DFT results

Task: estimate the r²SCAN+rVV10 result for a Si dangling bond with back-bonds to two Si and one O near the interface between SiO2 and Si0.75Ge0.25(001) pseudomorphic to Si (0.7 Å into the Si0.75Ge0.25 from interface 2, total charge 0, reaction: Si• + H2O → Si-OH + H) (remark: one path at one site in one model; the released atom ends up bonded, not free; not checked against measurements).
Answer: forward barrier 0.08 eV, reverse barrier 1.17 eV and reaction energy (final less initial state) -1.09 eV

Q: What does DD-RSH-CAM give for interstitial Mn in monoclinic HfO2 in P21/c (remark: a lower state may be missing; this method missed its lab check on levels)?
A: The emission width at 300 K (electron capture at charge +3) is 0.71 eV.

Q: What does TASK on r²SCAN geometries give for heavily indium-doped 3C-SiC (F-43m) with 1.56% carbon-site substitution (7.6×10²⁰ cm⁻³) (without spin-orbit coupling, periodic arrangement of neutral dopant atoms, undoped bulk r2SCAN cell dimensions) (remark: not checked against measurements)?
A: The magnetic moment per dopant is 1 μB, the magnetic moment on In is 0.28 μB and the magnetic moment on In's neighbors is 0.19 μB.

Q: What does r²SCAN + a Boltzmann size-effect model give for NiCuSb2 in P-3m1 ((11-20) top surface, current along [0001], single crystal with fully diffuse surfaces) (remark: not checked against measurements; its bulk resistivity comes from a calculation that missed its lab check)?
A: The square-wire resistivity at 295 K (5 nm wide) is 48.4 μΩ cm, the square-wire resistivity at 295 K (10 nm wide) is 31.4 μΩ cm and the square-wire resistivity at 295 K (20 nm wide) is 22.4 μΩ cm.

Q: What does r²SCAN give for the Si self-interstitial (Si(i)) in tetragonal dihafnium silicide in I4/mcm (remark: another form has nearly the same energy)?
A: The relaxation volume (192-site supercell) is 21.9 Å³ and the distance from the defect atom to the nearest Hf atom is 2.29 Å.

Task: estimate the PBE0-D3(BJ) result for the gas-phase reaction CuCp + H2O → Cu(OH) + CpH (remark: not checked against measurements; the saddle lies below the separated products; the barrier from the reactants' complex may be much higher).
Answer: activation enthalpy at 298 K (one step, from separated reactants) -5.3 kJ/mol and activation entropy at 298 K and 1 bar (one step, from separated reactants) -139 J/(mol K)

Task: estimate the ωB97X-D3(BJ) result for gaseous InF(OH)⁻ (singlet, anion of: fluoro(hydroxo)indium).
Answer: In-F distance 2.102 Å, In-O distance 2.102 Å and F-In-O angle 91 degrees

Task: estimate the r²SCAN result for Rh on Si's site in beta-Si3N4 in P63/m (net spin 1 μB at charge 0 and 2 μB at charge -1) (remark: such values missed their lab check).
Answer: emission width at 0 K (electron capture at charge 0) 0.49 eV and emission width at 0 K (hole capture at charge -1) 0.47 eV

Task: estimate the HSE06 result for Ag incorporated on the Ga sublattice (AgGa) in gallium(III) nitride.
Answer: highest stable charge 1 e and lowest stable charge -2 e

Task: estimate the HSE06 ΔSCF on r²SCAN+rVV10 geometries result for a Cl atom (in Cl3Hf; bonded to Hf; one of 3 alike) of the adsorbed product of the step HfCl4 → HfCl3* + Cl* on unpassivated silicon (100) in the p(2×2) tilted-dimer structure (surface concentration Γ = 0.85 nm⁻²) (remark: not checked against measurements; the product may have lower forms).
Answer: core-level Cl 2p3/2 binding-energy shift (relative to Cl bonded to Hf in gaseous HfCl4) -2.62 eV

Q: What does ωB97M-V//ωB97X-D3(BJ) give for the gas-phase ion-pair formation e⁻ + MoCp(NH2) → MoCp⁺ + NH2⁻ + e⁻ (remark: not checked against measurements)?
A: The thermochemical threshold energy at 0 K is 9.32 eV.

Q: What does r²SCAN give for Mg on Si's site in 3C-SiC in F-43m (in its lowest form at each charge) (remark: not checked against measurements)?
A: The lowest principal value of the elastic dipole (positive if it expands the crystal) (charge 0) is 8.2 eV, the middle principal value of the elastic dipole (positive if it expands the crystal) (charge 0) is 8.8 eV and the highest principal value of the elastic dipole (positive if it expands the crystal) (charge 0) is 14.4 eV.

Q: What does RPBE//rev-vdW-DF2 give for CH3CCH surface species on a NiSi2(111) slab with silicon termination (remark: the same calculation in rev-vdW-DF2 missed its lab check)?
A: The adsorption energy (negative if bound) is -0.96 eV and the formation energy (against CH4(g) and H2(g)) is 4.01 eV.

Task: estimate the PBEsol + Boltzmann transport with a constant relaxation time result for LaIrGe3 in I4mm (r2SCAN structure) (remark: the same calculation in r2SCAN missed its lab check on Hall coefficients for a constant mean free path).
Answer: ordinary weak-field Hall coefficient at 295 K (negative if electron-like) (field along a) 3.55 ×10⁻¹⁰ m³/C, ordinary weak-field Hall coefficient at 295 K (negative if electron-like) (field along c) 3.99 ×10⁻¹⁰ m³/C and ordinary weak-field Hall coefficient at 295 K (negative if electron-like) (averaged over directions) 3.70 ×10⁻¹⁰ m³/C

Q: What does r²SCAN + transition-state theory give for oxygen vacancy (V_O) in a-InGaZnO4 (168-atom supercell, sample 5) (remark: a learned potential made the glass; not checked against measurements; corrected for the glass's own relaxation)?
A: The log10 of the defect's diffusivity in cm²/s (charge +2, at 100 °C) is -17.8, the log10 of the defect's diffusivity in cm²/s (charge +2, at 200 °C) is -14.4, the log10 of the defect's diffusivity in cm²/s (charge +2, at 300 °C) is -12.1 and the log10 of the defect's diffusivity in cm²/s (charge +2, at 400 °C) is -10.5.

Q: What does r²SCAN+rVV10 give for the reaction [C4H9S]* + Ru(EtCp)2 → EtCp* + [C4H9S]Ru(EtCp) (Ru(EtCp)2 = bis(ethylcyclopentadienyl)ruthenium) at a full inhibitor layer of butanethiol (bound by BuSH + OH* → C4H9S* + H2O; 3.1 per nm²) on amorphous Ta2O5 with 4.7 OH per nm² (1.27 nm² cell) (remark: not checked against measurements; from a constrained structure, not a true saddle; one patch of a glass that a learned potential made; the slab has a lower form)?
A: The transition-state energy (relative to the separated reactants) is 2.18 eV and the activation barrier (from the adsorbed state) is 3.02 eV.

Q: What does scalar-relativistic MP2 give for the sodium–aluminum neutral-atom pair in isolation (lowest state found, E(AB) − E(A) − E(B)) (remark: not checked against measurements)?
A: The interaction energy (2.4 Å apart) is 0.018 eV and the interaction energy (2.6 Å apart) is -0.294 eV.

Task: estimate the PBE0-D3(BJ)//ωB97X-D3(BJ) result for the dissociative attachment of a free electron to AlF2Br (gas phase, products AlFBr⁻ and F) (remark: not checked against measurements).
Answer: thermochemical threshold energy at 0 K 4.12 eV

Task: estimate the HSE06 result for B incorporated on the Si sublattice (BSi) in tetragonal hafnium orthosilicate in I41/amd (charge +1, spin 1, about C2v symmetry, nucleus: Hf with 8 O at 2.07 to 2.46 Å, 2.46 Å from the atom with the most spin) (remark: a lower, rearranged state exists; the isotropic part lacks core polarization).
Answer: principal ¹⁷⁷Hf hyperfine value (smallest in size) -8.34 MHz, principal ¹⁷⁷Hf hyperfine value (middle in size) -8.51 MHz and principal ¹⁷⁷Hf hyperfine value (largest in size) -9.22 MHz

Task: estimate the LC-ωPBE-D3(BJ)/SMD//B3LYP-D4 result for hydrolytic cleavage of the silicon–tin bond of the SiGeSn model compound SiH2(OH)-SnH3 by H2O in an aqueous medium (3 additional explicit water molecules, pure water, direct pathway without an adduct) (remark: this method missed its lab check; the change with temperature is unreliable).
Answer: log10 of the Eyring rate per bond in s⁻¹ (80 °C, in pure water) 0.5 and log10 of the Eyring rate per bond in s⁻¹ (160 °C, in pure water) 1.4

Task: estimate the PBE0-D3(BJ)//ωB97X-D3(BJ) result for the gas-phase dissociative electron attachment e⁻ + InCl(OEt) → In(OEt)⁻ + Cl (remark: not checked against measurements).
Answer: thermochemical threshold energy at 0 K 1.86 eV

Q: What does ωB97X-D3(BJ) give for gaseous Zr(NMe2)(OH)3⁺ (doublet, cation of: (dimethylamido)trihydroxozirconium)?
A: The Hirshfeld charge on the Zr atom is 0.97 e, the Hirshfeld charge on the dimethylamido ligand is 0.47 e, the Hirshfeld charge on each hydroxo ligand is -0.15 e, the Hirshfeld spin population on the Zr atom is 0.03, the Hirshfeld spin population on the dimethylamido ligand is 0.95 and the Hirshfeld spin population on each hydroxo ligand is 0.01.

Q: What does r²SCAN+rVV10 give for the reaction [C2H3O2]* + Mo(MeCp)(CO)2(NO) → [C2H3O2]Mo(MeCp)(CO)(NO)* + CO (Mo(MeCp)(CO)2(NO) = dicarbonyl(methylcyclopentadienyl)(nitrosyl)molybdenum) at a full inhibitor layer of acetic acid (bound by AcOH → C2H3O2* + ½ H2; 7.4 per nm²) on bare W(110) (1.48 nm² cell) (remark: not checked against measurements)?
A: The reaction energy (from the separated reactants to the adsorbed products) is 0.83 eV and the reaction energy (from the separated reactants to the separated products) is 0.85 eV.

Task: estimate the r²SCAN result for a Zn atom (neighbours O at 1.93, 1.95 and 2.00 Å; H at 1.76 Å; nearest metal Zn at 3.08 Å; 1.76 Å from the defect) at an O vacancy holding one H (charge +1; as H on metal; the missing O was bonded to 1 In and 3 Zn; nearest metals Zn at 1.9 Å, Zn at 1.9 Å, Zn at 1.9 Å, In at 2.4 Å and Zn at 3.4 Å) in amorphous InGaZnO_x (In/Ga/Zn molar ratio 1/1/4) (remark: not checked against measurements; a learned potential made the glass; without the cell's charged background, about 0.2 eV higher per unit of positive charge; with the core hole its sign may differ).
Answer: initial-state Zn 1s binding-energy shift (relative to its element's mean in the defect-free film) 0.58 eV and initial-state Zn 1s binding-energy shift (relative to the same atom without the defect) 0.84 eV